compound & space group & method & remark & ΔH$_{mix}$ relative to Sr$_{3}$AlN$_{3}$ (P63/m) and Sr$_{3}$InN$_{3}$ (P63/m) [meV atom⁻¹] \\
\hline
Sr6AlInN6 & P-6 & r²SCAN & doubtful: it includes the strain energy of another functional's geometry & 5.874 \\